* Sc6GeTe3S2 in C2: hybrid DFT (HSE06) formation energy -1.47 eV/atom
* Ti3Ga in Pmmn: DFT-LDA (remark: doubtful: it includes the strain energy of another functional's geometry) formation energy -0.33 eV/atom
* Cr2Co2Ni3Pt in Fmmm: hybrid DFT (HSE06) (remark: doubtful: the cell isn't fully relaxed) formation energy -0.07 eV/atom
* Ca2SiTe4 in Cmmm: hybrid DFT (HSE06) (remark: doubtful: it includes the strain energy of another functional's geometry) formation energy -0.88 eV/atom
* Ca4CuAg3Te4F4 in I-42m: SOGGA (remark: doubtful: it includes the strain energy of another functional's geometry) formation energy -1.83 eV/atom
* Mo2VSe5Te in Cm, two-dimensional crystal, layer count 1: DFT (r2SCAN) (remark: doubtful: it includes the strain energy of another functional's geometry) formation energy -0.66 eV/atom
* V4Rh in C2/m: hybrid DFT (HSE06) (remark: doubtful: it includes the strain energy of another functional's geometry) formation energy -0.31 eV/atom
* V4Ga3Si5 in P1: DFT (PBEsol) formation energy -0.19 eV/atom
* YScInN3 in P4/nmm: hybrid DFT (HSE06) formation energy -1.17 eV/atom
* Y2AlCo2Ir in C2/m: SCAN+rVV10 formation energy -0.54 eV/atom
* Ti5Cr3N8 in P4mm: DFT-LDA (remark: doubtful: it includes the strain energy of another functional's geometry) formation energy -1.61 eV/atom
* V3CrSe8 in R-3m: r²SCAN+rVV10 formation energy -0.78 eV/atom
* BaSrNiSbO6 in F-43m: optB88-vdW formation energy -2.14 eV/atom
* Ti4N in Cmmm: hybrid DFT (HSE06) (remark: doubtful: it includes the strain energy of another functional's geometry) formation energy -0.85 eV/atom
* Hf3NiGe2 in Pnma: DFT (PBEsol) formation energy -0.71 eV/atom
* Pd3Zn2Al2 in R-3m: r²SCAN-L (remark: doubtful: it includes the strain energy of another functional's geometry) formation energy -0.60 eV/atom
* WMo3P6SbAs in Cm: r²SCAN+rVV10 (remark: doubtful: it includes the strain energy of another functional's geometry) formation energy -0.39 eV/atom
* ZrSc2Ir6Co3 in C2/m: DFT (PBEsol) formation energy -0.46 eV/atom
* Pd3Pt3Ge8 in P2/m: MACE-MPA-0 (machine-learned potential) formation energy -0.35 eV/atom
* Ta3Nb4C3N4 in P3m1: PET-OMat-S (machine-learned potential) formation energy -0.82 eV/atom
* Rh8Al5Ga3 in P1: DFT-LDA (remark: doubtful: it includes the strain energy of another functional's geometry) formation energy -0.82 eV/atom
* Nb2Rh2AsP in P21/m: PET-MAD-S 1.6 (machine-learned potential) formation energy -0.84 eV/atom
* VRh in P4/mmm: WC (remark: doubtful: it includes the strain energy of another functional's geometry) formation energy -0.38 eV/atom
* Cu2MoBr6 in R-3: rVV10 formation energy -0.67 eV/atom
* BaCu2HfSe4 in I222: MACE-MPA-0 (machine-learned potential) formation energy -1.00 eV/atom
* In2ScAgPd2 in I4mm: vdW-DF-cx (remark: doubtful: it includes the strain energy of another functional's geometry) formation energy -0.50 eV/atom
* Pd2Sn3 in P63/mmc: DFT (PBEsol) formation energy -0.48 eV/atom
* FeCo3Ni12 in Amm2: DFT (PBEsol) formation energy -0.01 eV/atom
* BaNi2P3 in P21/c: WC (remark: doubtful: it includes the strain energy of another functional's geometry) formation energy -0.73 eV/atom
* MnAsSe4 in C2/m, sheet, 1 layer: hybrid DFT (HSE06) (remark: doubtful: it includes the strain energy of another functional's geometry) formation energy -0.22 eV/atom
* NiAgCu12Ge2 in Imm2: BEEF-vdW (remark: doubtful: it includes the strain energy of another functional's geometry) formation energy 0.05 eV/atom
* orthorhombic PdSi: OFR2 (remark: doubtful: it includes the strain energy of another functional's geometry) formation energy -0.53 eV/atom [experiment: formation enthalpy -57.8 kJ/mol]